Calculated properties

Experimentally, BaSO4 (barite, Pnma) has a formation enthalpy of -1473 kJ/mol, or -2.544 eV/atom (298 K). high-temperature cubic BaSO$_4$ was studied in PBE, where its heat of formation equals -2.05 eV atom⁻¹. monoclinic TaW$_2$Mo (C2/c) was studied in r2SCAN, where its heat of formation equals -0.08 eV atom⁻¹. Within revPBE, tetragonal InAlSb$_2$ (P$\bar{4}$m2) (remark: doubtful: it includes the strain energy of another functional's geometry) is found to have a heat of formation of -0.17 eV atom⁻¹. Within SevenNet-0 (machine-learned potential), tetragonal MoAl$_2$ (I4/mmm) is found to have a heat of formation of -0.35 eV atom⁻¹. Within PBEsol, Si3GeN4SeO (P1) (P1 order with 38% unlike pairs) is found to have a heat of formation of -1.08 eV atom⁻¹. Within RPBE, orthorhombic RuMnO$_4$ (Cmmm) (remark: doubtful) is found to have a heat of formation of -1.33 eV atom⁻¹. Within LDA, monoclinic CoHg$_3$O$_4$ (Cm) (remark: doubtful: it includes the strain energy of another functional's geometry) is found to have a heat of formation of -0.65 eV atom⁻¹. zinc-blende SiGe was studied in r2SCAN (remark: doubtful: it includes the strain energy of another functional's geometry), where its heat of formation equals 0.02 eV atom⁻¹. Within PBEsol, Ni3Pb2S2 (R-3m) is found to have a heat of formation of -0.38 eV atom⁻¹. In the lab, HfO2 (phase not stated) shows a formation enthalpy of -1114 kJ/mol (298 K). rutile HfO$_2$ was studied in PBE, where its heat of formation equals -3.46 eV atom⁻¹. orthorhombic BaZrNi$_8$Sn$_2$ (Cmmm) was studied in PBE, where its heat of formation equals -0.15 eV atom⁻¹. PbSi7C4 (P3m1) was studied in PET-MAD-S 1.6 (machine-learned potential) (remark: doubtful: it includes the strain energy of another functional's geometry), where its heat of formation equals 0.15 eV atom⁻¹.